First-principles data

## gas-phase proton-transfer reaction Ta(CH3)3Cl2 + HCOOH → Ta(HCOO)(CH3)3Cl + HCl
CCSD(T)//ωB97X-D3(BJ) results
remark: the same calculation in ωB97M-V missed its lab check on transition metals' reaction enthalpies
ΔrH(298 K): 8.3 kJ mol⁻¹